Calculated properties

cyclopentadiene dehydrogenation (CpH* → (Cp)* + H*) on Ir(211) / optB88-vdW//rev-vdW-DF2 (remark: not checked against measurements) / reaction energy with each species adsorbed separately -0.21 eV
W(110), with half a layer of O in threefold hollows (2×1), reaction aniline → C6H6N* + H* (by C-H scission, with the H going to the surface's O), 1.13 nm² cell / RPBE//r²SCAN+rVV10 (remark: not checked against measurements) / energy change of reaction from isolated reactants to adsorbed products 1.10 eV
elementary step MoO(OH)(ads) + H(ads) → MoO(ads) + H2O(ads) on the Si-terminated (110) surface of Mo5Si3 / optB88-vdW//rev-vdW-DF2 (remark: this method puts whole depositions too far uphill) / reaction energy with each species adsorbed separately 1.32 eV
pristine Mo(110), reaction MoOCl4 → MoOCl3* + Cl* at a full inhibitor layer of bis(dimethylamino)dimethylsilane (bound by SiMe2(NMe2)2 → SiC6H17N2* + ½ H2; 2.0 per nm²), 1.54 nm² periodic slab model / r²SCAN+rVV10 (remark: not checked against measurements; a product has no bond to the surface, and might desorb; the inhibitors move aside, over an unknown barrier) / energy change of reaction from isolated reactants to adsorbed products -3.39 eV
α-phase Al2O3(0001) surface after hydroxylation, with an areal density of bridging OH of 15.3 nm⁻², reaction O-H* + O-SiH2I* → (O)2SiH2* + HI (later ligand exchange; following O-H* + SiH2I2 → O-SiH2I* + HI; the grafted Si is bonded to one O of the surface), 1.37 nm² simulation cell / r²SCAN+rVV10 (remark: not checked against measurements; other bonds change too) / energy change of reaction, final state = separated products 0.95 eV
HN(CH3)2(ads) → CH3NHCH2(ads) + H(ads) on the Cu(111) surface / optB88-vdW//rev-vdW-DF2 (remark: not checked against measurements) / reaction energy with each species adsorbed separately 0.92 eV
amorphous HfO2 surface bearing 6.7 OH groups per nm², reaction Hf(NEtMe)4 → HfC12H32N4(H)* (in which the surface's O-H bond parts, with what it took from the surface in brackets; Hf(NEtMe)4 = tetrakis(ethylmethylamido)hafnium) at a full inhibitor layer of (dimethylamino)trimethylsilane (bound by SiMe3(NMe2) + H* → SiC3H9* + C2H7N; 2.5 per nm²), less one molecule per cell,, 1.19 nm² periodic slab model / HSE06-D3(BJ)//r²SCAN+rVV10 (remark: not checked against measurements; a product has no bond to the surface, and might desorb; one patch of a glass that a learned potential made) / energy change of reaction from isolated reactants to adsorbed products -1.16 eV
NH3(a) + O(a) → NH2(a) + OH(a) reaction on the Si-terminated (10-11) slab of hexagonal MoSi2 / rev-vdW-DF2 (remark: not checked against measurements) / reaction energy with each species adsorbed separately -0.43 eV
dissociation of adsorbed SiHCl3 into SiHCl2* and Cl* on Si-terminated TaSi2(10-12) / rev-vdW-DF2 (remark: not checked against measurements) / reaction energy with each species adsorbed separately -0.98 eV
cyclo[C(CH3)(SiI2)CHCHCHCH]* → MeCp* + SiI2* on Si-terminated PtSi(011) (b < a < c) / RPBE//rev-vdW-DF2 (remark: not checked against measurements) / reaction energy with each species adsorbed separately -0.08 eV
RuO3(ads) → RuO2(ads) + O(ads) on Ru(0001) at a C precoverage of 3.9 nm⁻², periodic surface cell of 1.02 square nanometres / r²SCAN+rVV10//rev-vdW-DF2 (remark: this method puts whole depositions too far uphill; the layer rearranges into a higher form than its reference, and a lower one may exist; an adsorbed state may be short-lived; the search may have missed a lower arrangement of the layer) / reaction energy with each species adsorbed separately -0.59 eV
the reaction CH3CH2CH2CH3* → CH3CH2CH2CH2* + H* on Si-terminated CoSi2(111) / rev-vdW-DF2 (remark: not checked against measurements) / reaction energy with each species adsorbed separately -0.04 eV
otherwise clean 1 ML Ge/Si(001)-(2×1), reaction BH2* → BH* + H* (decomposition of an adsorbed fragment; the group's H moves to a surface Ge atom that is three or more bonds from its site, and its B atom bonds to a surface Ge atom that is bonded to its site) at the two atoms of one dimer (Ge-BH2 and Ge-H), 2.36 nm² simulation cell / rev-vdW-DF2//r²SCAN+rVV10 (remark: not checked against measurements; the surface rearranged as it relaxed) / ΔE_rxn 0.58 eV / ΔEr (product at best site found) -0.15 eV
clean (100)-oriented TiN surface, reaction Ru(tmm)(CO)3 → Ru(tmm)(CO)2* + CO* (Ru(tmm)(CO)3 = tricarbonyl(trimethylenemethane)ruthenium), 1.16 nm² periodic slab model / r²SCAN+rVV10 (remark: not checked against measurements) / adsorbed-product state energy with respect to the isolated reactants (with annealing of the surface) -1.47 eV
amorphous TiO2 surface bearing 4.1 OH groups per nm², reaction Hf(OtBu)4 → Hf(OtBu)3* + OtBu* (Hf(OtBu)4 = tetrakis(tert-butoxo)hafnium), 1.46 nm² periodic slab model / r²SCAN+rVV10 (remark: not checked against measurements; one patch of a glass that a learned potential made; the product is barely a minimum) / energy change of reaction from isolated reactants to adsorbed products -2.03 eV
amorphous Ta2O5, reaction Ta-O + H2 → Ta-H + H-O of one molecule with one Ta-O bond, mean over 3 typical bonds / PBE0-D3(BJ) on r²SCAN+rVV10 geometries (remark: the same calculation in r2SCAN+rVV10 missed its lab check on reaction energies; a learned potential made the glass; the search is unsure in glasses with a metal; reducing the cations instead may be far more favourable; at some sites the attacked bond doesn't fully break) / reaction energy relative to the gas-phase molecule and the pristine glass (negative = exothermic) 1.24 eV
clean Si(001)-(2×1) apart from the reaction site, reaction OH* → O* + H* (decomposition of an adsorbed fragment; the group's H moves to a surface Si atom that is two bonds from its site, and its O atom bonds to a surface Si atom that is bonded to its site) at the two atoms of one dimer (Si-OH and Si-H), 2.36 nm² simulation cell / HSE06-D3(BJ)//r²SCAN+rVV10 (remark: not checked against measurements) / ΔE_rxn 0.09 eV / ΔEr (product at best site found) -0.53 eV
reaction Mo(N(CH3)2)N* → Mo(N(CH3)2)* + N* on Mo/N-terminated β-Mo2N(001) / optB88-vdW//rev-vdW-DF2 (remark: this method puts whole depositions too far uphill) / reaction energy with each species adsorbed separately 0.46 eV
the reaction C2H5* → CH3* + CH2* on Al/Rh-terminated RhAl(110) / rev-vdW-DF2 (remark: not checked against measurements) / reaction energy with each species adsorbed separately 0.54 eV
CH2NCH2CH2N(ads) → CHNCH2CH2N(ads) + H(ads) on NiAl(110) with mixed Al/Ni termination / RPBE//rev-vdW-DF2 (remark: not checked against measurements) / reaction energy with each species adsorbed separately 0.04 eV
*Ti(CH3)Cl3 + *SiCl3 → *Ti(CH3)Cl2 + *SiCl4 on Si-terminated C54-type TiSi2(111) / optB88-vdW//rev-vdW-DF2 (remark: this method puts whole depositions too far uphill; a pose that displaces a surface atom is lower) / reaction energy with each species adsorbed separately 1.01 eV
Si2N2O (amorphous), reaction Si-N + HF → Si-F + H-N of one molecule with one Si-N bond, at one 1.76 Å Si–N bond selected for a low-energy product, attacked Si coordinated by 2 O and 2 N, leaving N by 3 Si at 116° and 130° to that bond / PBE0-D3(BJ) on r²SCAN+rVV10 geometries (remark: the same calculation in r2SCAN+rVV10 missed its lab check on reaction energies; a learned potential made the glass; the molecule splits at another bond first; the attacked bond doesn't fully break) / reaction energy relative to the gas-phase molecule and the pristine glass (negative = exothermic) -1.40 eV
the reaction Al(N(CH3)2)(C2H5)2* → Al(C2H5)2* + N(CH3)2* on Al-terminated Al3Ti(110) / rev-vdW-DF2 (remark: this method puts whole depositions too far uphill) / reaction energy with each species adsorbed separately 0.04 eV
surface reaction CHCHC* + O* ⟶ CCHC* + OH* on the Rh(211) slab / rev-vdW-DF2 (remark: not checked against measurements) / reaction energy with each species adsorbed separately 0.25 eV
methylated amorphous SiO2 with 2.8 Si-CH3/nm² and 1.4 OH/nm² (model of SiOCH), reaction aniline → NHPh* + H* (by N-H scission, opening one of the surface's Si-O bonds), 1.45 nm² periodic slab model / HSE06-D3(BJ)//r²SCAN+rVV10 (remark: not checked against measurements; one patch of a glass that a learned potential made; the slab may have a lower form) / energy change of reaction from isolated reactants to adsorbed products -0.63 eV
reaction Al(C2H5)2(EtCp)* → Al(C2H5)2* + (EtCp)* on Al/Ir-terminated IrAl(110) / RPBE//rev-vdW-DF2 (remark: this method puts whole depositions too far uphill) / reaction energy with each species adsorbed separately -0.19 eV
β-Si3N4(0001) surface terminated with 6.0 OH nm⁻² and 6.0 NH nm⁻², reaction O-H* + HfCpCl3 → O-HfCl3* + CpH (HfCpCl3 = trichloro(cyclopentadienyl)hafnium), 1.50 nm² periodic slab model / ωB97M-V//r²SCAN+rVV10 (remark: not checked against measurements; the slab has a lower form) / energy change of reaction from isolated reactants to adsorbed products -0.54 eV / E(separated products) − E(separated reactants) 0.08 eV / desorption energy E_des of the gas-phase product 0.62 eV
reaction AlH(N(CH3)3)* → Al(N(CH3)3)* + H* on Al-terminated RuAl(100) / RPBE//rev-vdW-DF2 (remark: this method puts whole depositions too far uphill) / reaction energy with each species adsorbed separately 0.17 eV
reaction Al(CH3CH(CH2)CH3)2(iPr-amd)* → Al(CH3CH(CH2)CH3)(iPr-amd)* + CH3CH(CH2)CH3* on Al-terminated θ-CuAl2(001), iPr-amd: N,N'-diisopropylacetamidinate / optB88-vdW//rev-vdW-DF2 (remark: this method puts whole depositions too far uphill) / reaction energy with each species adsorbed separately -0.64 eV
the reaction SiH3OC(CH3)(CHC(CH3)(O))* → SiH2OC(CH3)(CHC(CH3)(O))* + H* on Ni/Si-terminated NiSi(111) / rev-vdW-DF2 (remark: not checked against measurements; a lower, chelated state may have been missed) / reaction energy with each species adsorbed separately -1.20 eV
otherwise hydrogen-covered (000-1) face of 4H-SiC with bilayer steps, reaction SiCl2(g) → SiCl2* (addition to dangling bonds; the Si atom bridges the two sites) at an atom of a step's edge and a top atom bonded to it (bare Si and bare C), 2.62 nm² simulation cell / rev-vdW-DF2//r²SCAN+rVV10 (remark: not checked against measurements) / reaction energy ΔE, separated reactants → product -2.21 eV
reaction AlH(Me-amd)* → Al(Me-amd)* + H* on Al/Sc-terminated Al3Sc(111), Me-amd: N,N'-dimethylacetamidinate / RPBE//rev-vdW-DF2 (remark: this method puts whole depositions too far uphill) / reaction energy with each species adsorbed separately 0.21 eV